Calculated properties

delafossite CuInO2 (R-3m), neutral O vacancy, 28-atom cell by DFT (PBEsol) => displacement d_max of the most displaced host atom 0.410 Å
Pb2TiTaO6 (#123), neutral interstitial Ti (Ti_i), simulation box of 30 atoms by r2SCAN meta-GGA => displacement d_max of the most displaced host atom 0.687 Å
trigonal Te (#152), neutral interstitial Te (Te_i), simulation box of 27 atoms by PBE+D3(BJ) => displacement d_max of the most displaced host atom 1.736 Å
Al4PAs3 (#38), neutral H interstitial (H_i), simulation box of 32 atoms by DFT (PBE) => displacement d_max of the most displaced host atom 0.494 Å
Cd2TeS (#115), neutral interstitial Te (Te_i), simulation box of 32 atoms by DFT (PBE) => displacement d_max of the most displaced host atom 1.373 Å
CuS2 (Pa-3), neutral O interstitial, 24-atom cell by DFT (PBE) => displacement d_max of the most displaced host atom 0.475 Å
SrGa2Se4 (#66), neutral Ar interstitial (Ar_i), simulation box of 28 atoms by r2SCAN meta-GGA => displacement d_max of the most displaced host atom 0.088 Å
YScSiO5 (#5), neutral interstitial Y (Y_i), simulation box of 32 atoms by r2SCAN meta-GGA => displacement d_max of the most displaced host atom 1.060 Å
galena (PbS) (#225), neutral H interstitial (H_i), simulation box of 32 atoms by DFT (PBE) => displacement d_max of the most displaced host atom 0.259 Å
rutile TiO2 (#136), neutral H interstitial (H_i), simulation box of 24 atoms by DFT (PBEsol) => displacement d_max of the most displaced host atom 0.259 Å
SiGe (#6), neutral O interstitial (O_i), simulation box of 32 atoms by DFT (PBE) => displacement d_max of the most displaced host atom 0.537 Å
Ba2CaWO6 (#87), neutral F interstitial (F_i), simulation box of 30 atoms by DFT (PBEsol) => displacement d_max of the most displaced host atom 1.186 Å
sillimanite (Al2SiO5), neutral He interstitial (He_i), simulation box of 32 atoms by r2SCAN meta-GGA => displacement d_max of the most displaced host atom 0.200 Å
InPS4 (#82), neutral H interstitial (H_i), simulation box of 30 atoms by DFT (PBEsol) => displacement d_max of the most displaced host atom 0.666 Å
ZrSn3S3Se5 (#6), neutral interstitial Se (Se_i), simulation box of 24 atoms by PBE+D3(BJ) => displacement d_max of the most displaced host atom 1.089 Å
Mg4PbP2As2 (#123), neutral F interstitial (F_i), simulation box of 36 atoms by r2SCAN meta-GGA => displacement d_max of the most displaced host atom 0.124 Å